Simulation summary

formula & symmetry & system & theory & result \\
\hline
baddeleyite (ZrO2) & - & Y atom occupying a Zr lattice site (YZr) & the study of a defect (r2SCAN, against HSE06's band edges) & energy of formation of the defect with the Fermi energy at the gap centre, in the growth limit that favours it 0.11 eV \\
Sn3O4 & P21/c & Tc atom occupying a Sn lattice site (TcSn) & the study of a defect (r2SCAN+rVV10, against HSE06's band edges) & energy of formation of the defect with the Fermi energy at the gap centre, in the growth limit that favours it 1.03 eV \\
GeAs2Se4 & R-3m & Cd atom occupying an As lattice site (CdAs) & the study of a defect (r2SCAN+rVV10, against HSE06's band edges) & energy of formation of the defect with the Fermi energy at the gap centre, in the growth limit that favours it -0.44 eV; defect formation energy at mid-gap on the lowest-energy site under the most favorable growth conditions -0.44 eV \\
Sb8Se3S9 & P-1 & interstitial N & the study of a defect (r2SCAN+rVV10, against HSE06's band edges) & energy of formation of the defect with the Fermi energy at the gap centre, in the growth limit that favours it 2.53 eV; ΔEf of the interstitial (EF at mid-gap, μ of the pure element) 1.50 eV \\
cinnabar (HgS) & P3221 & interstitial Mg (Mg_i) & the study of a defect (r2SCAN+rVV10, against HSE06's band edges) & energy of formation of the defect with the Fermi energy at the gap centre, in the growth limit that favours it 1.67 eV; ΔEf of the interstitial (EF at mid-gap, μ of the pure element) -1.24 eV \\
orthorhombic CaGeO3 perovskite & - & interstitial F (F_i) & the study of a defect (r2SCAN, against HSE06's band edges) & energy of formation of the defect with the Fermi energy at the gap centre, in the growth limit that favours it 3.88 eV; ΔEf of the interstitial (EF at mid-gap, μ of the pure element) 0.46 eV \\
orthorhombic W3Y2O12 & - & interstitial S (S_i) & the study of a defect (r2SCAN, against HSE06's band edges) & energy of formation of the defect with the Fermi energy at the gap centre, in the growth limit that favours it 1.79 eV; ΔEf of the interstitial (EF at mid-gap, μ of the pure element) 1.79 eV \\
TbTeI & Pmmn & interstitial H (H_i) & the study of a defect (r2SCAN+rVV10, against HSE06's band edges) & energy of formation of the defect with the Fermi energy at the gap centre, in the growth limit that favours it 1.70 eV \\